{"formula": "Y-Ga compound YGa6", "sg": "P4/nbm, #125", "case": "(201) face", "xc": "r2SCAN", "surface energy [J/m²]": 0.8}
{"formula": "InN4PZn2 (120) surface", "sg": "Pmn2_1, #31", "xc": "r2SCAN+rVV10", "surface energy [J/m²]": 1.6}
{"formula": "thallium copper telluride (TlCuTe)", "sg": "P2_1/m, #11", "case": "(101) face", "xc": "r2SCAN+rVV10", "surface energy [J/m²]": 0.3}
{"formula": "rutile-type O2Rh (101) surface", "xc": "r2SCAN", "surface energy [J/m²]": 1.7}
{"formula": "calcium tin telluride (CaSn4Te5)", "sg": "R-3m, #166", "case": "(10-17) face", "xc": "r2SCAN+rVV10", "surface energy [J/m²]": 0.4}
{"formula": "barium palladium arsenide (BaPdAs2)", "sg": "Cmcm, #63", "case": "(061) face", "xc": "r2SCAN", "surface energy [J/m²]": 0.7}
{"formula": "Ta-Ni-Ga compound TaNi6Ga", "sg": "P4/mmm, #123", "case": "(113) face, spin polarization neglected", "xc": "r2SCAN", "surface energy [J/m²]": 2.5}
{"formula": "strontium niobium oxide (Sr14Nb6O29)", "sg": "P1, #1", "case": "(011) face", "xc": "r2SCAN", "surface energy [J/m²]": 0.9}